{"formula": "Pb4Se3Te", "sg": "Imm2", "case": "(100) facet, thickness t = 15.5 Å", "xc": "hybrid DFT (HSE06)", "computed VBM–CBM gap [eV]": 0.76}
{"formula": "NpOSe", "sg": "P4/nmm", "case": "(100) facet, thickness t = 5.7 Å", "xc": "DFT (r2SCAN)", "ionization potential [eV]": 4.78}
{"formula": "AlGa3P2Sb2", "sg": "P3m1", "case": "(11-20) facet, thickness t = 8.2 Å", "xc": "DFT (r2SCAN)", "computed smallest valence-to-conduction band gap at the same k-point [eV]": 1.564}
{"formula": "Ba8Sr6Ir", "sg": "R-3", "case": "neutral C interstitial, 30-atom cell, from the pure elements", "xc": "DFT (r2SCAN)", "energy of formation [eV]": 0.89}
{"formula": "BiCs2I6In", "sg": "R-3", "case": "(10-10) facet, thickness t = 10.2 Å", "xc": "r2SCAN+D3(BJ)", "electron affinity χ [eV]": 4.04}
{"formula": "AlCuIrNi", "sg": "F-43m", "case": "(110) facet, thickness t = 8.2 Å", "xc": "DFT (PBEsol)", "electron work function [eV]": 4.96}
{"formula": "Rb2MgCdF6", "sg": "P4/mmm", "case": "Cl substituting for F (next to 2 Cd), 1 in 18", "xc": "hybrid DFT (HSE06)", "computed widest DOS gap near the Fermi level EF [eV]": 6.279, "computed energy gap between occupied and unoccupied states [eV]": 6.279}
{"formula": "AgNbZr2", "case": "slab cut parallel to the (110) plane, ~7 Å thick, outermost Ag replaced by Au", "xc": "DFT-LDA", "electron work function [eV]": 3.93}
{"formula": "Y2Au2Hg3", "sg": "C2/m", "xc": "r2SCAN+SOC", "density of states N(E) averaged over approximately EF ± 0.4 eV [states/eV per atom]": 0.513}
{"formula": "CaLa2Zn", "sg": "Immm", "case": "neutral antisite La on the Zn sublattice, 36-atom host supercell, chemical potentials taken from the elemental phases", "xc": "MACE-MPA-0 (machine-learned potential)", "remark": "doubtful", "energy of formation [eV]": 1.30}
{"formula": "CsK2AsO4", "sg": "I-42m", "case": "(100) surface, 6.4 Å film", "xc": "SevenNet-l3i5 (machine-learned potential)", "γ_surf [J/m2]": 0.22}
{"formula": "Co3Ru3Ta2", "sg": "P-4m2", "case": "Nb atom occupying a Ta lattice site (next to 8 Co and 4 Ru), 1 of 8 replaced", "xc": "r2SCAN+rVV10", "density of states N(E) averaged over approximately EF ± 0.4 eV [states/eV per atom]": 1.004}
{"formula": "InTiV", "sg": "I4mm", "xc": "DFT (r2SCAN)", "bulk modulus K [GPa]": 111}
{"formula": "B2Co2Mg", "sg": "I4/mmm", "case": "In atom occupying a Mg lattice site, 1 of 5 replaced", "xc": "GAM", "density of states N(E) averaged over approximately EF ± 0.4 eV [states/eV per atom]": 0.343}
{"formula": "AuBa2P", "sg": "Fm-3m", "case": "(110) facet, thickness t = 11.0 Å", "xc": "r2SCAN+D3(BJ)-ATM+SOC", "electron affinity χ [eV]": 2.19}
{"formula": "SiZr2", "sg": "I4/mcm", "case": "Co atom occupying a Zr lattice site, 1 of 16 replaced", "xc": "DFT (PBEsol)", "energy of substitution [eV]": 2.20}
{"formula": "Hf2S4Se2Zr", "sg": "P3m1", "case": "I atom occupying a Se lattice site (next to 3 Hf), 1 of 8 replaced", "xc": "DD-r2SCANH", "computed widest DOS gap near the Fermi level EF [eV]": 0.970, "computed energy gap between occupied and unoccupied states [eV]": 0.000}
{"formula": "AgAlSe4Sn", "sg": "I-4", "case": "As atom occupying a Se lattice site, 1 of 20 replaced", "xc": "hybrid DFT (HSE06)", "computed widest DOS gap near the Fermi level EF [eV]": 1.359, "computed energy gap between occupied and unoccupied states [eV]": 1.359, "total spin magnetic moment of the cell [μ_B]": 1, "largest local magnetic moment (spin contribution) [μ_B]": 0.420, "measured": "undoped AgAlSe4Sn (tetragonal): band gap = 1.85 eV"}
{"formula": "TiHf2PtSe8", "sg": "P2/m", "xc": "DFT-LDA", "remark": "doubtful: it includes the strain energy of another functional's geometry", "TiPt3Se8–TiHf3Se8 mixing energy (P2/m endmembers as reference) [meV per atom]": 29.51}
{"formula": "Mg2Zn5S7", "sg": "R3m", "case": "Li substituting for Mg (site 2 of 2), 1 in 6", "xc": "DFT (r2SCAN)", "energy of substitution [eV]": 2.21}
{"formula": "GdCuGe", "sg": "P63/mmc", "case": "Si substituting for Ge, 1 in 8", "xc": "DFT (PBEsol)", "density of states N(E) averaged over approximately EF ± 0.4 eV [states/eV per atom]": 0.448, "spin polarization P close to the Fermi level [%]": 4.23, "total spin magnetic moment of the cell [μ_B]": 56.35, "largest local magnetic moment (spin contribution) [μ_B]": 7.002}
{"formula": "Ag2Br6GeSn", "sg": "R3", "xc": "hybrid DFT (HSE06)", "computed widest DOS gap near the Fermi level EF [eV]": 3.463, "computed energy gap between occupied and unoccupied states [eV]": 3.463}
{"formula": "Ca3PtZn8", "sg": "R-3m", "case": "neutral missing Ca atom (20-fold site), 48-atom host supercell, chemical potentials taken from the elemental phases", "xc": "PET-OMAD-S (machine-learned potential)", "energy of formation [eV]": 2.26}
{"formula": "WPd12", "sg": "Im-3", "case": "Au substituting for Pd, 1 in 24", "xc": "PET-OMat-S (machine-learned potential)", "energy of substitution [eV]": -0.03}
{"formula": "Se4Te2Zr3", "case": "S atom occupying a Te lattice site in a sheet, dopant: S, 10%", "xc": "DFT (PBEsol)", "density of states N(E) averaged over approximately EF ± 0.4 eV [states/eV per atom]": 0.216}
{"formula": "Bi2O6U", "sg": "P-3m1", "case": "Pb atom occupying a Bi lattice site, 1 of 8 replaced", "xc": "SevenNet-l3i5 (machine-learned potential)", "energy of substitution [eV]": 0.72}
{"formula": "As2NbSi2Ti", "sg": "P4mm", "case": "neutral missing Si atom, 24-atom host supercell, chemical potentials taken from the elemental phases", "xc": "PBEsol+SOC", "energy of formation [eV]": 2.40}
{"formula": "BaLu4O9Sr2", "sg": "R32", "xc": "BEEF-vdW", "remark": "doubtful", "directionally averaged hole effective mass (harmonic mean) [mₑ]": 0.997}
{"formula": "Ge4Si5C3", "sg": "P3m1", "case": "Sb substituting for Ge (site 1 of 4), 1 in 12", "xc": "PET-MAD-S 1.6 (machine-learned potential)", "energy of substitution [eV]": 0.97}
{"formula": "TeZr", "case": "Se atom occupying a Te lattice site in a sheet, 1 of 18 replaced", "xc": "DFT (r2SCAN)", "computed energy gap between occupied and unoccupied states [eV]": 0.000}
{"formula": "Ga6Mn5", "sg": "Immm", "case": "(010) facet, thickness t = 9.2 Å", "xc": "DFT (r2SCAN)", "mean nearest-neighbour distance [Å]": 2.582, "film thickness (nucleus to nucleus) [Å]": 9.182, "shortest nearest-neighbor distance [Å]": 2.508}
{"formula": "BaF4H2O2Te", "sg": "Pmn21", "case": "(100) facet, thickness t = 4.1 Å", "xc": "PBEsol+D3(BJ)", "remark": "doubtful: it includes the strain energy of another functional's geometry", "γ_surf [J/m2]": 0.35}